Computed values

Crystal & Symmetry & Case & Theory & Result \\
\hline
antifluorite Be2Si & - & NM calculation & r2SCAN+rVV10 & crystallographic density Dx 2.08 g cm⁻³; cohesive energy per atom 3.95 eV/atom; density of states at the Fermi energy 0.123 per eV per atom \\
Al8Ba2S13 & Pm & - & DFT-r2SCAN & crystallographic density Dx 2.81 g cm⁻³; energy above the lowest-energy combination of other phases 44 meV atom⁻¹; cohesive energy per atom 4.56 eV/atom \\
YSmGe2 & P2_1/m & - & DFT-r2SCAN & crystallographic density Dx 6.82 g cm⁻³; energy above the lowest-energy combination of other phases 1 meV atom⁻¹; density of states at the Fermi energy 0.48 per eV per atom \\
scandium tellurate & P321 & - & DFT-r2SCAN & crystallographic density Dx 4.88 g cm⁻³; energy above the lowest-energy combination of other phases -77 meV atom⁻¹; cohesive energy per atom 5.74 eV/atom \\